Calculations on trigonal ordered Hf0.8Ti0.2O (space group P31m, #157) with r2SCAN+U yield a formation energy of -2.8 eV/atom. Calculations on Zr8S13Cl (space group R3) with DFT (r2SCAN) yield a formation energy of -1.8 eV/atom. With DFT (r2SCAN), we obtain for tetragonal Ba5Nb3O11 (space group P4/mmm, #123) a formation energy of -3.0 eV/atom. Calculations on cubic Ni2TiO4 (space group Fd-3m, #227) with r2SCAN+U+rVV10 yield a formation energy of -2.1 eV/atom.